Relaxed structures from a DFT study of these cases:
- a Ga vacancy with added 3 H near the interface of Al2SiO5 on GaN(0001)
- a Ga vacancy near the interface of Al2SiO5 on GaN(0001)

They can include metastable forms and reference structures, such as a clean host or a free molecule. Learned potentials proposed many of the starting structures, and made any amorphous part.

A periodic cell (Al30Ga74H7N75O76Si15), relaxed in r2SCAN:
277
Lattice="11.4785 0 0 -0.4415 11.47 0 0.5053 -0.5656 23.5528" pbc="T T T"
N 3.599 0.925 0.023
N 7.25 8.609 0.034
N 1.008 10.137 0.033
N 0.481 1.666 0.054
N 2.709 3.966 0.081
N 8.088 5.556 0.071
N 10.297 7.849 0.056
N 9.395 10.875 0.068
Ga 8.471 0.728 0.49
Ga 5.396 1.496 0.49
Ga 7.584 3.735 0.54
Ga 3.65 7.536 0.53
Ga 10.699 3.006 0.64
Ga 4.52 4.518 0.576
Ga 1.43 5.297 0.623
Ga 9.891 6.007 0.6
Ga 6.708 6.83 0.615
Ga 0.599 8.334 0.649
Ga 5.86 9.835 0.552
Ga 2.831 10.555 0.582
Ga 2.256 2.194 0.682
Ga 8.95 9.084 0.71
Ga -0.317 11.381 0.71
N 8.485 0.689 2.473
N 5.409 1.446 2.472
N 7.612 3.74 2.507
N 3.63 7.562 2.532
N 5.859 9.883 2.519
N 2.771 10.619 2.547
N 2.305 2.192 2.607
N 10.704 2.981 2.586
N 4.523 4.5 2.551
N 1.441 5.296 2.576
N 9.843 6.04 2.559
N 6.738 6.811 2.578
N 0.577 8.334 2.583
N 8.963 9.102 2.627
N -0.331 11.379 2.627
Ga 6.729 0.188 3.161
Ga 3.657 0.925 3.189
Ga 0.541 1.701 3.243
Ga 8.925 2.467 3.166
Ga 5.848 3.227 3.153
Ga 2.762 3.996 3.187
Ga 11.158 4.767 3.207
Ga 8.065 5.523 3.166
Ga 4.96 6.29 3.161
Ga 1.896 7.062 3.227
Ga 10.288 7.817 3.222
Ga 7.172 8.6 3.189
Ga 4.093 9.343 3.168
Ga 1.018 10.116 3.23
Ga 9.365 10.9 3.216
N 6.734 0.182 5.124
N 3.644 0.932 5.148
N 8.938 2.463 5.124
N 5.848 3.229 5.115
N 2.758 3.989 5.147
N 8.07 5.521 5.124
N 4.966 6.291 5.139
N 7.174 8.601 5.141
N 4.085 9.351 5.136
N 0.551 1.696 5.189
N 11.162 4.758 5.153
N 1.884 7.063 5.175
N 10.283 7.83 5.169
N 1.002 10.122 5.178
N 9.38 10.894 5.162
Ga 4.526 4.508 5.745
Ga 6.738 6.804 5.719
Ga 11.587 -0.089 5.826
Ga 8.496 0.69 5.788
Ga 5.405 1.451 5.771
Ga 2.322 2.208 5.806
Ga 10.701 2.977 5.784
Ga 7.613 3.736 5.757
Ga 1.448 5.271 5.792
Ga 9.839 6.036 5.768
Ga 3.659 7.568 5.775
Ga 0.568 8.344 5.824
Ga 8.942 9.104 5.786
Ga 5.843 9.867 5.781
Ga 2.767 10.622 5.815
N 8.507 0.686 7.738
N 5.392 1.446 7.718
N 10.707 2.977 7.734
N 7.613 3.729 7.711
N 4.486 4.395 7.697
N 1.451 5.275 7.74
N 9.862 6.037 7.71
N 6.855 6.837 7.662
N 3.573 7.645 7.721
N 8.95 9.106 7.739
N 5.835 9.866 7.736
N 11.577 -0.095 7.79
N 2.305 2.196 7.774
N 0.567 8.364 7.776
N 2.75 10.627 7.779
H 5.978 6.565 8.102
H 4.702 5.27 8.175
H 4.213 7.018 8.209
Ga 6.729 0.192 8.347
Ga 8.11 5.505 8.319
Ga 3.646 0.927 8.415
Ga 0.527 1.691 8.398
Ga 8.95 2.468 8.376
Ga 5.858 3.206 8.38
Ga 2.723 3.982 8.416
Ga 11.168 4.756 8.364
Ga 1.853 7.056 8.415
Ga 10.279 7.829 8.366
Ga 7.188 8.623 8.378
Ga 4.078 9.376 8.45
Ga 9.364 10.874 8.428
Ga 0.996 10.141 8.477
N 8.08 5.543 10.228
N 6.715 0.221 10.267
N 8.953 2.488 10.334
N 5.82 3.252 10.31
N 11.172 4.755 10.312
N 4.922 6.249 10.349
N 1.891 7.054 10.333
N 10.307 7.813 10.3
N 7.15 8.563 10.301
N 3.642 0.912 10.381
N 0.505 1.689 10.36
N 2.736 3.995 10.367
N 4.073 9.302 10.384
N 9.312 10.855 10.404
N 0.983 10.17 10.49
Ga 5.407 1.46 10.947
Ga 2.291 2.199 10.896
Ga 7.598 3.796 10.855
Ga 9.83 6.041 10.859
Ga 6.662 6.752 10.854
Ga 5.849 9.873 10.904
Ga 8.442 0.711 10.965
Ga 10.703 3.006 10.981
Ga 4.511 4.543 11.024
Ga 1.441 5.3 10.974
Ga 0.583 8.322 10.956
Ga 8.909 9.01 11.014
Ga 11.488 -0.067 11.054
Ga 3.676 7.484 11.102
Ga 2.821 10.586 11.124
H 9.052 8.679 12.496
O 6.022 10.356 12.607
O 7.576 3.836 12.701
O 9.804 5.68 12.704
O 6.886 6.436 12.66
O 8.353 1.088 12.833
O 5.46 1.814 12.804
O 2.234 2.078 12.754
O 0.935 8.191 12.764
O 11.088 0.371 12.907
O 11.106 3.158 12.887
O 4.146 4.148 12.917
O 1.192 5.458 12.873
O 3.557 7.114 12.91
O 3.316 10.464 12.889
Al 7.116 2.267 13.41
Al 0.616 1.776 13.519
Al 11.145 4.834 13.495
Al 8.198 5.442 13.502
Al 3.87 2.254 13.604
Al 2.157 6.665 13.804
Al 9.506 0.182 13.887
O 8.141 10.094 14.021
Si 6.453 10.083 14.098
Si 0.55 8.835 14.195
Al 6.358 7.052 14.256
Si 4.281 4.768 14.44
O 1.338 10.22 14.442
Si 2.877 10.812 14.384
O 10.496 8.905 14.507
O 8.131 7.04 14.63
O 5.942 8.655 14.624
O 3.465 0.911 14.662
O 5.569 5.604 14.82
O 8.764 4.482 14.872
Al 8.835 8.637 14.862
O 7.12 2.408 15.082
O 4.101 3.26 15.145
O 2.956 5.517 15.107
O 1.158 7.553 15.092
O 6.477 -0.274 15.16
O 0.783 1.73 15.193
O 11.201 5.25 15.272
O 9.728 0.756 15.467
O 3.556 10.286 15.846
Si 9.765 4.762 16.03
Al 0.102 6.762 16.439
O 8.628 9.235 16.435
Al 5.615 -0.367 16.649
Al 1.067 0.828 16.575
Si 6.676 2.448 16.574
Al 3.633 2.402 16.745
O 5.312 1.527 16.844
O 10.106 3.374 16.859
O 0.76 10.581 16.879
Al 9.497 1.383 17.007
O 1.774 3.518 16.964
Al 2.784 5.048 16.964
O 9.698 6.118 16.96
O 6.609 3.902 17.219
O 2.69 0.985 17.308
O 1.469 6.186 17.422
O 11.16 8.149 17.421
Al 2.658 10.644 17.395
O 7.78 1.617 17.525
Al 0.24 3.25 17.701
O 3.899 6.621 17.692
O 6.715 6.793 17.738
O 4.008 3.889 17.754
Si 8.146 9.71 17.843
O 6.533 10.138 17.762
O 11.311 1.398 17.883
Si 0.393 9.429 17.979
O 9.365 -0.27 18.241
Al 8.436 6.746 18.229
O 2.029 9.064 18.198
O 4.212 10.814 18.218
Al 2.417 7.332 18.446
Si 5.324 6.907 18.525
Al 5.563 4.087 18.593
O 8.441 8.454 18.84
O 11.323 4.11 19.162
Al 5.444 10.072 19.218
O 11.247 10.204 19.216
Al 10.753 0.159 19.251
O 8.829 5.318 19.274
O 4.969 8.31 19.288
Al 7.547 1.729 19.379
O 9.171 2.548 19.444
O 6.209 2.822 19.637
O 5.387 5.589 19.551
Si 9.764 4.096 19.66
O 7.096 0.084 19.961
O 2.079 6.964 20.051
O 10.691 0.905 20.904
O 5.361 10.028 21.083
O 1.759 -0.369 21.296
O 7.674 1.972 21.341
O 1.428 2.567 21.299
O 10.127 3.817 21.289
O 2.34 4.725 21.302
O 9.402 7.303 21.293
O 6.368 7.494 21.339
O 8.053 9.862 21.339
O 4.621 2.608 21.412
O 0.246 8.649 21.445
O 2.942 9.046 21.355
Al 9.445 2.144 21.533
Si 6.251 2.933 21.506
O 6.711 4.476 21.498
Al 5.683 5.873 21.497
O 0.292 6.022 21.464
Si 2.434 6.353 21.491
O 4.065 6.678 21.502
Al 4.622 8.435 21.512
Si 6.766 10.808 21.474
Al 0.471 4.231 21.558
Al 7.944 8.142 21.68
Al 0.842 0.991 21.751
Al 3.061 3.203 21.786
Si 1.533 9.593 21.808
Si 10.887 7.316 21.851
H 4.056 0.362 22.555
H 8.554 5.003 22.603
H 9.905 10.234 22.602
N 7.19 -0.339 23.25
N 9.479 1.935 23.427
N 6.326 2.693 23.415
N 2.327 6.523 23.366
N 11.706 4.17 23.504
N 5.488 5.717 23.527
N 4.642 8.738 23.486

A periodic cell (Al30Ga74H7N75O76Si15), relaxed in r2SCAN:
277
Lattice="11.4785 0 0 -0.4415 11.47 0 0.5053 -0.5656 23.5528" pbc="T T T"
N 3.601 0.921 0.023
N 7.253 8.609 0.035
N 1.01 10.135 0.034
N 0.482 1.663 0.055
N 2.709 3.963 0.081
N 8.09 5.554 0.07
N 10.299 7.847 0.056
N 9.397 10.874 0.07
Ga 8.473 0.724 0.494
Ga 5.397 1.493 0.49
Ga 7.586 3.734 0.541
Ga 3.653 7.534 0.535
Ga 10.701 3.003 0.645
Ga 4.521 4.517 0.576
Ga 1.431 5.296 0.625
Ga 9.893 6.006 0.603
Ga 6.711 6.829 0.617
Ga 5.861 9.834 0.556
Ga 2.833 10.552 0.59
Ga 2.258 2.189 0.682
Ga 0.601 8.331 0.653
Ga 8.954 9.082 0.713
Ga -0.314 11.378 0.714
N 8.487 0.688 2.476
N 5.411 1.442 2.47
N 7.616 3.739 2.506
N 4.524 4.497 2.547
N 3.633 7.56 2.526
N 5.861 9.882 2.519
N 2.308 2.186 2.606
N 10.706 2.979 2.59
N 1.442 5.296 2.574
N 9.847 6.04 2.561
N 6.741 6.812 2.575
N 0.583 8.331 2.585
N 8.97 9.101 2.628
N 2.775 10.613 2.551
N -0.326 11.376 2.631
Ga 5.851 3.224 3.146
Ga 6.73 0.186 3.164
Ga 3.66 0.919 3.193
Ga 0.544 1.698 3.246
Ga 8.927 2.467 3.169
Ga 2.759 3.993 3.179
Ga 11.161 4.768 3.212
Ga 8.068 5.524 3.163
Ga 4.96 6.291 3.164
Ga 1.907 7.061 3.238
Ga 10.296 7.817 3.228
Ga 7.176 8.602 3.186
Ga 4.096 9.334 3.182
Ga 1.024 10.111 3.238
Ga 9.369 10.898 3.219
N 6.737 0.184 5.128
N 8.939 2.466 5.128
N 5.854 3.223 5.105
N 2.748 3.981 5.136
N 8.076 5.521 5.121
N 4.972 6.284 5.124
N 7.183 8.609 5.135
N 4.094 9.341 5.139
N 3.647 0.925 5.154
N 0.552 1.694 5.192
N 11.163 4.759 5.158
N 1.897 7.057 5.177
N 10.292 7.83 5.176
N 1.01 10.117 5.186
N 9.384 10.896 5.165
Ga 4.521 4.499 5.707
Ga 6.741 6.809 5.697
Ga 11.595 -0.093 5.827
Ga 8.498 0.691 5.789
Ga 5.407 1.453 5.772
Ga 2.325 2.203 5.804
Ga 10.703 2.979 5.784
Ga 7.612 3.74 5.752
Ga 1.452 5.276 5.796
Ga 9.84 6.039 5.77
Ga 0.588 8.333 5.837
Ga 8.95 9.105 5.785
Ga 5.843 9.866 5.784
Ga 2.781 10.605 5.827
Ga 3.673 7.556 5.859
N 6.828 6.858 7.648
N 8.507 0.696 7.741
N 5.39 1.479 7.725
N 10.705 2.984 7.738
N 7.606 3.744 7.714
N 4.468 4.425 7.667
N 1.444 5.28 7.747
N 9.839 6.044 7.717
N 8.96 9.111 7.741
N 5.839 9.882 7.74
N 11.584 -0.095 7.793
N 2.308 2.194 7.778
N 3.691 7.535 7.759
N 0.588 8.349 7.791
N 2.772 10.613 7.792
H 4.567 5.412 7.915
H 5.856 6.711 7.926
Ga 6.72 0.205 8.338
Ga 8.073 5.529 8.309
Ga 3.651 0.915 8.406
Ga 0.527 1.694 8.39
Ga 8.945 2.48 8.37
Ga 5.841 3.254 8.367
Ga 2.716 3.988 8.395
Ga 11.164 4.771 8.357
Ga 1.973 7.064 8.396
Ga 10.297 7.83 8.36
Ga 7.189 8.639 8.356
Ga 4.083 9.262 8.423
Ga 9.368 10.88 8.42
Ga 1.013 10.132 8.465
H 4.71 6.364 9.539
N 8.068 5.56 10.232
N 6.714 0.239 10.265
N 8.947 2.503 10.334
N 5.81 3.282 10.311
N 11.169 4.765 10.313
N 1.908 7.065 10.349
N 10.304 7.821 10.3
N 7.146 8.582 10.292
N 3.641 0.926 10.381
N 0.502 1.698 10.358
N 2.738 4.01 10.364
N 4.071 9.306 10.395
N 9.312 10.867 10.404
N 4.91 6.284 10.539
N 0.983 10.178 10.488
Ga 5.404 1.472 10.935
Ga 2.285 2.205 10.888
Ga 7.598 3.805 10.855
Ga 9.833 6.05 10.855
Ga 6.734 6.803 10.895
Ga 0.578 8.329 10.942
Ga 5.841 9.896 10.893
Ga 11.491 -0.061 11.049
Ga 8.442 0.723 10.961
Ga 10.701 3.014 10.977
Ga 1.434 5.316 10.969
Ga 8.915 9.029 11.006
Ga 4.484 4.483 11.079
Ga 2.818 10.604 11.111
Ga 3.597 7.588 11.214
H 9.008 8.662 12.486
O 6.016 10.355 12.605
O 7.565 3.842 12.702
O 9.791 5.681 12.703
O 6.84 6.419 12.68
O 8.349 1.095 12.832
O 5.451 1.83 12.795
O 2.233 2.095 12.752
O 0.927 8.187 12.758
O 11.088 0.377 12.905
O 11.1 3.162 12.886
O 4.146 4.169 12.936
O 1.192 5.455 12.879
O 3.305 10.435 12.882
O 3.556 7.133 12.983
Al 7.11 2.269 13.409
Al 0.614 1.782 13.517
Al 11.138 4.837 13.492
Al 8.19 5.441 13.51
Al 3.862 2.236 13.613
Al 2.144 6.646 13.842
Al 9.505 0.189 13.885
O 8.136 10.102 14.017
Si 6.449 10.09 14.096
Si 0.539 8.827 14.188
Al 6.346 7.052 14.288
O 1.332 10.207 14.443
Si 2.872 10.79 14.379
Si 4.278 4.762 14.472
O 10.484 8.906 14.49
O 3.46 0.888 14.647
O 8.124 7.041 14.623
O 5.943 8.661 14.629
O 8.752 4.481 14.878
O 5.562 5.602 14.853
Al 8.827 8.642 14.856
O 7.103 2.411 15.08
O 4.091 3.246 15.149
O 2.949 5.505 15.13
O 1.135 7.546 15.097
O 6.468 -0.268 15.157
O 0.788 1.734 15.191
O 11.194 5.244 15.27
O 9.728 0.761 15.465
O 3.552 10.273 15.844
Si 9.762 4.755 16.031
O 8.62 9.236 16.429
Al 0.086 6.757 16.452
Al 1.061 0.823 16.571
Si 6.669 2.444 16.576
Al 5.61 -0.369 16.65
O 5.303 1.526 16.846
Al 3.624 2.405 16.765
O 10.105 3.367 16.854
O 0.754 10.577 16.876
Al 9.492 1.378 17.01
O 1.777 3.513 16.979
Al 2.779 5.049 16.991
O 9.696 6.114 16.959
O 6.606 3.899 17.218
O 2.685 0.978 17.303
O 1.459 6.187 17.431
O 11.148 8.151 17.423
Al 2.654 10.638 17.392
O 7.773 1.611 17.52
Al 11.715 3.242 17.703
O 3.89 6.615 17.698
O 6.71 6.791 17.727
O 4.009 3.89 17.764
Si 8.141 9.709 17.839
O 6.528 10.14 17.757
O 11.31 1.393 17.88
Si 0.385 9.429 17.98
O 9.363 -0.272 18.237
Al 8.43 6.742 18.231
O 2.021 9.062 18.198
O 4.207 10.811 18.216
Si 5.323 6.905 18.523
Al 2.411 7.333 18.455
Al 5.569 4.086 18.599
O 8.434 8.452 18.833
O 11.317 4.11 19.155
Al 5.441 10.072 19.218
O 11.242 10.204 19.217
Al 10.748 0.158 19.254
O 8.823 5.312 19.271
O 4.968 8.311 19.277
Al 7.547 1.726 19.38
O 9.171 2.543 19.43
O 5.392 5.59 19.55
O 6.209 2.817 19.635
Si 9.761 4.09 19.658
O 7.095 0.081 19.959
O 2.075 6.962 20.058
O 10.69 0.904 20.905
O 5.361 10.025 21.081
O 1.757 -0.373 21.295
O 7.678 1.971 21.337
O 1.426 2.565 21.299
O 10.125 3.809 21.285
O 2.34 4.723 21.303
O 9.401 7.305 21.291
O 6.369 7.496 21.337
O 8.055 9.861 21.335
O 4.621 2.609 21.411
O 0.248 8.644 21.445
O 2.943 9.045 21.353
Al 9.446 2.139 21.541
Si 6.252 2.932 21.51
O 6.712 4.474 21.494
Al 5.686 5.873 21.503
O 0.282 6.015 21.461
Si 2.439 6.35 21.496
O 4.069 6.678 21.498
Al 4.621 8.436 21.523
Si 6.766 10.805 21.474
Al 0.47 4.229 21.563
Al 7.945 8.142 21.685
Al 0.842 0.988 21.754
Al 3.061 3.201 21.788
Si 1.534 9.59 21.811
Si 10.886 7.313 21.851
H 4.056 0.353 22.555
H 8.558 5.002 22.602
H 9.908 10.233 22.604
N 7.192 -0.341 23.248
N 9.481 1.932 23.431
N 6.328 2.69 23.413
N 2.329 6.521 23.364
N 11.706 4.167 23.506
N 5.49 5.716 23.523
N 4.644 8.736 23.487

A periodic cell (Al30Ga74H7N75O76Si15), relaxed in r2SCAN:
277
Lattice="11.4785 0 0 -0.4415 11.47 0 0.5053 -0.5656 23.5528" pbc="T T T"
N 3.591 0.925 0.004
N 0.471 1.664 0.042
N 10.287 7.848 0.046
N 7.241 8.6 0.037
N 0.997 10.139 0.02
N 2.701 3.965 0.076
N 8.075 5.559 0.078
N 9.386 10.873 0.059
Ga 8.465 0.727 0.485
Ga 5.387 1.491 0.48
Ga 7.579 3.732 0.533
Ga 3.638 7.537 0.525
Ga 5.852 9.836 0.543
Ga 10.691 3.005 0.633
Ga 4.51 4.514 0.574
Ga 1.418 5.296 0.614
Ga 9.884 6.007 0.595
Ga 6.695 6.828 0.63
Ga 0.587 8.338 0.641
Ga 2.818 10.559 0.571
Ga 2.247 2.188 0.669
Ga 8.944 9.084 0.705
Ga -0.327 11.381 0.703
N 8.48 0.689 2.465
N 5.401 1.441 2.456
N 7.61 3.737 2.495
N 3.623 7.564 2.547
N 5.855 9.886 2.505
N 2.759 10.624 2.53
N 2.297 2.189 2.59
N 10.699 2.982 2.578
N 4.515 4.499 2.565
N 1.431 5.298 2.56
N 9.836 6.043 2.551
N 6.71 6.805 2.615
N 0.565 8.341 2.57
N 8.955 9.101 2.619
N -0.339 11.379 2.619
Ga 5.852 3.214 3.139
Ga 4.928 6.282 3.137
Ga 6.725 0.19 3.156
Ga 3.65 0.929 3.185
Ga 0.535 1.7 3.239
Ga 8.923 2.466 3.165
Ga 2.739 3.99 3.176
Ga 11.152 4.767 3.205
Ga 8.066 5.513 3.162
Ga 1.873 7.064 3.216
Ga 10.28 7.819 3.22
Ga 7.165 8.613 3.185
Ga 4.088 9.363 3.154
Ga 1.011 10.119 3.229
Ga 9.36 10.9 3.213
N 6.743 0.175 5.114
N 3.642 0.952 5.141
N 8.942 2.463 5.118
N 5.877 3.189 5.08
N 2.729 3.979 5.117
N 11.168 4.759 5.147
N 8.09 5.508 5.112
N 1.85 7.07 5.145
N 7.181 8.62 5.129
N 4.085 9.41 5.1
N 0.543 1.694 5.18
N 10.271 7.832 5.165
N 1 10.126 5.175
N 9.38 10.897 5.156
N 4.978 6.296 5.268
Ga 6.827 6.828 5.709
Ga 11.584 -0.086 5.827
Ga 8.498 0.692 5.789
Ga 5.415 1.429 5.781
Ga 2.304 2.207 5.819
Ga 10.702 2.98 5.785
Ga 7.616 3.728 5.763
Ga 4.495 4.313 5.795
Ga 1.454 5.279 5.801
Ga 9.854 6.033 5.773
Ga 3.526 7.727 5.825
Ga 0.548 8.351 5.836
Ga 8.947 9.116 5.791
Ga 5.842 9.872 5.788
Ga 2.759 10.655 5.826
H 4.772 6.232 6.292
N 8.511 0.686 7.736
N 5.407 1.449 7.72
N 10.707 2.982 7.732
N 7.617 3.726 7.709
N 4.516 4.444 7.663
N 1.454 5.284 7.737
N 9.853 6.036 7.712
N 6.842 6.831 7.651
N 3.622 7.63 7.686
N 8.942 9.1 7.74
N 5.838 9.872 7.733
N 11.575 -0.093 7.787
N 2.301 2.213 7.777
N 0.566 8.359 7.78
N 2.758 10.645 7.781
H 5.894 6.545 7.916
Ga 6.726 0.196 8.341
Ga 5.808 3.278 8.347
Ga 8.092 5.503 8.306
Ga 3.651 0.944 8.398
Ga 0.536 1.701 8.389
Ga 8.948 2.471 8.367
Ga 2.817 4.04 8.368
Ga 11.185 4.763 8.353
Ga 1.965 7.068 8.375
Ga 10.287 7.825 8.361
Ga 7.167 8.614 8.361
Ga 4.071 9.298 8.414
Ga 9.364 10.871 8.42
Ga 1.008 10.138 8.458
H 4.745 6.225 9.482
N 8.076 5.545 10.227
N 6.719 0.224 10.266
N 8.954 2.491 10.33
N 5.819 3.264 10.307
N 11.175 4.758 10.307
N 1.906 7.062 10.325
N 10.303 7.814 10.298
N 7.143 8.568 10.293
N 3.644 0.924 10.374
N 0.504 1.692 10.355
N 2.746 4.008 10.355
N 4.07 9.306 10.381
N 9.313 10.855 10.402
N 4.915 6.259 10.493
N 0.983 10.174 10.479
Ga 7.598 3.789 10.846
Ga 9.838 6.04 10.85
Ga 5.409 1.465 10.927
Ga 2.289 2.21 10.873
Ga 6.729 6.78 10.875
Ga 0.583 8.325 10.93
Ga 5.84 9.885 10.891
Ga 11.493 -0.065 11.042
Ga 8.445 0.714 10.957
Ga 10.705 3.008 10.97
Ga 1.444 5.307 10.95
Ga 8.912 9.018 11.003
Ga 4.493 4.466 11.065
Ga 2.818 10.604 11.101
Ga 3.61 7.564 11.161
H 9.007 8.652 12.484
O 6.011 10.337 12.605
O 2.236 2.088 12.742
O 7.57 3.833 12.696
O 9.792 5.674 12.698
O 6.837 6.41 12.665
O 0.937 8.186 12.748
O 8.348 1.086 12.828
O 5.453 1.817 12.794
O 11.089 0.372 12.9
O 11.102 3.159 12.88
O 4.153 4.157 12.93
O 1.195 5.456 12.864
O 3.564 7.12 12.94
O 3.302 10.447 12.875
Al 7.109 2.262 13.403
Al 0.618 1.779 13.506
Al 11.145 4.835 13.48
Al 8.188 5.431 13.498
Al 3.864 2.236 13.602
Al 2.152 6.651 13.811
Al 9.507 0.184 13.877
O 8.138 10.097 14.014
Si 6.451 10.081 14.094
Si 0.544 8.824 14.178
Al 6.346 7.047 14.271
O 1.331 10.207 14.439
Si 2.87 10.796 14.372
Si 4.28 4.759 14.46
O 10.489 8.893 14.487
O 8.124 7.035 14.608
O 5.946 8.654 14.633
O 3.457 0.894 14.65
O 5.562 5.6 14.845
Al 8.829 8.634 14.845
O 8.742 4.48 14.878
O 7.108 2.403 15.075
O 4.093 3.245 15.144
O 2.95 5.506 15.113
O 1.147 7.543 15.082
O 6.472 -0.274 15.153
O 0.785 1.733 15.183
O 11.189 5.246 15.26
O 9.728 0.754 15.459
O 3.55 10.276 15.838
Si 9.757 4.758 16.023
Al 0.089 6.759 16.431
O 8.617 9.221 16.422
Al 5.607 -0.374 16.641
Al 1.061 0.83 16.565
Si 6.67 2.442 16.569
Al 3.63 2.398 16.75
O 5.307 1.521 16.842
O 10.099 3.372 16.856
O 0.753 10.583 16.871
Al 9.491 1.376 17
O 1.764 3.515 16.971
Al 2.772 5.044 16.97
O 9.692 6.116 16.952
O 6.601 3.896 17.214
O 2.684 0.981 17.301
O 1.456 6.185 17.418
O 11.15 8.151 17.406
Al 2.651 10.64 17.385
O 7.775 1.614 17.52
Al 11.707 3.247 17.703
O 3.888 6.616 17.689
O 6.705 6.789 17.728
O 4.002 3.886 17.753
Si 8.139 9.704 17.83
O 6.526 10.134 17.753
O 11.304 1.395 17.877
Si 0.383 9.429 17.968
O 9.361 -0.277 18.227
Al 8.427 6.744 18.219
O 2.019 9.062 18.188
O 4.205 10.808 18.21
Al 2.406 7.332 18.439
Si 5.316 6.903 18.519
Al 5.558 4.085 18.589
O 8.433 8.45 18.829
Al 10.745 0.153 19.243
O 11.313 4.108 19.164
Al 5.438 10.067 19.21
O 11.237 10.198 19.207
O 8.816 5.315 19.265
O 4.962 8.306 19.282
Al 7.538 1.727 19.375
O 9.16 2.546 19.444
O 5.38 5.588 19.547
O 6.202 2.821 19.633
Si 9.751 4.095 19.657
O 7.096 0.079 19.955
O 2.075 6.963 20.045
O 10.681 0.903 20.894
O 5.353 10.025 21.075
O 1.749 -0.37 21.281
O 7.663 1.971 21.338
O 1.419 2.566 21.291
O 10.113 3.82 21.286
O 2.332 4.723 21.297
O 9.392 7.294 21.287
O 6.358 7.491 21.339
O 2.933 9.045 21.347
O 8.045 9.85 21.336
O 4.611 2.606 21.407
O 0.235 8.647 21.433
Al 9.435 2.143 21.525
Si 6.241 2.931 21.504
Al 0.461 4.23 21.547
O 6.698 4.476 21.499
Al 5.672 5.872 21.494
O 0.29 6.024 21.457
Si 2.422 6.351 21.487
O 4.056 6.675 21.503
Al 4.611 8.434 21.508
Si 6.761 10.801 21.467
Al 0.832 0.989 21.741
Al 7.935 8.132 21.682
Al 3.052 3.202 21.781
Si 10.878 7.315 21.842
Si 1.522 9.593 21.797
H 4.049 0.361 22.537
H 8.533 5.016 22.611
H 9.896 10.232 22.592
N 7.184 -0.342 23.24
N 9.472 1.934 23.418
N 6.316 2.692 23.413
N 2.317 6.524 23.363
N 11.696 4.169 23.493
N 5.477 5.716 23.536
N 4.632 8.736 23.483
